Crystal & System & Method & Remark & Result \\
\hline
two-atom system of uncharged B and Cr in free space & lowest electronic state found, head-on collision, vs. center-of-mass energy & scalar-relativistic CCSD(T) & not checked against measurements & r$_{min}$ at 1000 eV 0.310 Å; r$_{min}$ at 3000 eV 0.1877 Å \\
two-atom system of uncharged Li and Tc in free space & lowest electronic state found, head-on collision, vs. center-of-mass energy & scalar-relativistic CCSD(T) & not checked against measurements & r$_{min}$ at 1 eV 1.766 Å; r$_{min}$ at 3 eV 1.523 Å; r$_{min}$ at 10 eV 1.198 Å; r$_{min}$ at 30 eV 0.959 Å; r$_{min}$ at 100 eV 0.706 Å; r$_{min}$ at 300 eV 0.4994 Å \\
an isolated pair of neutral Mn and Ba atoms & lowest electronic state found, head-on collision, by centre-of-mass energy & scalar-relativistic CCSD(T) & not checked against measurements & r$_{min}$ at 10 eV 1.652 Å; r$_{min}$ at 30 eV 1.380 Å; r$_{min}$ at 100 eV 1.099 Å; r$_{min}$ at 300 eV 0.864 Å; r$_{min}$ at 1000 eV 0.621 Å; r$_{min}$ at 3000 eV 0.446 Å \\
two-atom system of uncharged Co and Te in free space & lowest electronic state found, head-on collision, vs. center-of-mass energy & scalar-relativistic Hartree-Fock & not checked against measurements & r$_{min}$ at 1 eV 2.078 Å; r$_{min}$ at 3 eV 1.914 Å; r$_{min}$ at 10 eV 1.666 Å; r$_{min}$ at 30 eV 1.408 Å; r$_{min}$ at 100 eV 1.116 Å; r$_{min}$ at 300 eV 0.869 Å \\
an isolated pair of neutral Ne and Sn atoms & lowest electronic state found, head-on collision, by centre-of-mass energy & scalar-relativistic ωB97M-V & not checked against measurements & r$_{min}$ at 1000 eV 0.498 Å; r$_{min}$ at 3000 eV 0.3283 Å \\
two-atom system of uncharged Al and Cu in free space & lowest electronic state found, head-on collision, vs. center-of-mass energy & scalar-relativistic r2SCAN & not checked against measurements & r$_{min}$ at 1 eV 1.660 Å; r$_{min}$ at 3 eV 1.559 Å; r$_{min}$ at 10 eV 1.357 Å; r$_{min}$ at 30 eV 1.122 Å; r$_{min}$ at 100 eV 0.878 Å; r$_{min}$ at 300 eV 0.670 Å \\
two-atom system of uncharged Ti and Zn in free space & lowest electronic state found, head-on collision, vs. center-of-mass energy & scalar-relativistic LDA & not checked against measurements & r$_{min}$ at 1 eV 1.908 Å; r$_{min}$ at 3 eV 1.743 Å; r$_{min}$ at 10 eV 1.488 Å; r$_{min}$ at 30 eV 1.228 Å; r$_{min}$ at 100 eV 0.959 Å; r$_{min}$ at 300 eV 0.725 Å \\
two-atom system of uncharged Zn and Pt in free space & lowest electronic state found, head-on collision, vs. center-of-mass energy & scalar-relativistic Hartree-Fock & not checked against measurements; lacks spin-orbit coupling, which matters here & r$_{min}$ at 1 eV 2.033 Å; r$_{min}$ at 3 eV 1.874 Å; r$_{min}$ at 10 eV 1.635 Å; r$_{min}$ at 30 eV 1.402 Å; r$_{min}$ at 100 eV 1.128 Å \\
two-atom system of uncharged As and Y in free space & lowest electronic state found, head-on collision, vs. center-of-mass energy & scalar-relativistic PBE0 & not checked against measurements & r$_{min}$ at 1 eV 1.909 Å; r$_{min}$ at 3 eV 1.827 Å; r$_{min}$ at 10 eV 1.643 Å; r$_{min}$ at 30 eV 1.405 Å; r$_{min}$ at 100 eV 1.113 Å; r$_{min}$ at 300 eV 0.851 Å \\
two-atom system of uncharged Ne and Pd in free space & lowest electronic state found, head-on collision, vs. center-of-mass energy & scalar-relativistic CCSD(T) & not checked against measurements & r$_{min}$ at 1 eV 1.922 Å; r$_{min}$ at 3 eV 1.678 Å; r$_{min}$ at 10 eV 1.424 Å; r$_{min}$ at 30 eV 1.191 Å; r$_{min}$ at 100 eV 0.930 Å; r$_{min}$ at 300 eV 0.696 Å \\
two-atom system of uncharged Rh and Cd in free space & lowest electronic state found, head-on collision, vs. center-of-mass energy & scalar-relativistic LDA & not checked against measurements & r$_{min}$ at 1 eV 1.968 Å; r$_{min}$ at 3 eV 1.866 Å; r$_{min}$ at 10 eV 1.679 Å; r$_{min}$ at 30 eV 1.458 Å; r$_{min}$ at 100 eV 1.188 Å; r$_{min}$ at 300 eV 0.937 Å \\
two-atom system of uncharged P and Pb in free space & lowest electronic state found, head-on collision, vs. center-of-mass energy & scalar-relativistic CCSD(T) & not checked against measurements; lacks spin-orbit coupling, which matters here & r$_{min}$ at 1 eV 1.863 Å; r$_{min}$ at 3 eV 1.776 Å; r$_{min}$ at 10 eV 1.602 Å; r$_{min}$ at 30 eV 1.375 Å; r$_{min}$ at 100 eV 1.089 Å \\